C2/c lutetium niobate (110) deposited on Fm3̄m calcium telluride (100) was studied in r2SCAN+rVV10, where its work of interfacial separation equals 0.915 J m-2, its shortest nearest-neighbor distance across the interface equals 2.32 Å and its interface dipole equals -1.28 eV.

a gold contact to aluminum antimonide (001) was studied in r2SCAN with HSE06 band edges (remark: this method failed a lab check: a barrier's change between two contacts on one III–V crystal; this method failed a lab check: a barrier's change between two nitrides or other such compounds on Si or Ge), where its electron Schottky barrier equals 1.05 eV and its hole Schottky barrier equals 0.522 eV. Measurements on Au on AlSb find a Schottky barrier for electrons of 1.03 eV (300 K, n-type, chemically etched surface, I-V) and a Schottky barrier for holes of 0.55 eV (298 K, vacuum-cleaved surface, photoresponse).

P2₁ ditellurium pentoxide (001) deposited on P4₂/mnm titanium dioxide (101) was studied in r2SCAN+rVV10, where its work of interfacial separation equals 1.40 J m-2, its shortest nearest-neighbor distance across the interface equals 1.89 Å and its interface dipole equals 0.422 eV.

Fd3̄m zinc gallate (110) on P6̄2m SrP(101̄0) was studied in r2SCAN+rVV10 with HSE06 band edges, where its barrier height for holes going from ZnGa₂O₄ to SrP equals -3.60 eV and its barrier height for electrons going from SrP to ZnGa₂O₄ equals -0.317 eV.

Within r2SCAN with hybrid band edges, the a-Lu₀.₉La₀.₁O₁.₅/gallium nitride heterojunction (remark: a learned potential made the glass) is found to have a valence band offset (hole barrier) of 0.970 eV.

P63/mmc ZrNi3(10-10) on Fm-3m PbSe(111), fit 2 was studied in r2SCAN+rVV10 (remark: this method failed a lab check: work of separation), where its work of interfacial separation equals 2.18 J m-2.

Within r2SCAN+rVV10, Pnma dicobalt silicide (100) deposited on C2/c strontium metasilicate (111̄) is found to have a shortest nearest-neighbor distance across the interface of 1.83 Å and an interface dipole of 0.390 eV.

Within r2SCAN+rVV10 with HSE06 band edges, Pnma germanium monosulfide (100) on F4̄3m DyNiSb(110) (remark: 4f levels left out) is found to have a barrier height for holes going from GeS to DyNiSb of -1.27 eV and a barrier height for electrons going from DyNiSb to GeS of -0.0152 eV.